DFT results

* OH- and NH-covered beta-phase Si3N4(0001) (6.0 and 6.0 per nm², respectively), F atom (bonded to Mo; accepting 2 H bonds from N) of intact adsorbed MoF6, surface coverage 0.67 nm⁻²: r2SCAN ΔSCF on r2SCAN+rVV10 geometries (remark: not checked against measurements; the surface is metastable, as it has a lower form; a bond of the surface opens) initial-state term of ΔEB(F 1s) relative to F attached to Mo in MoF6 gas -2.27 eV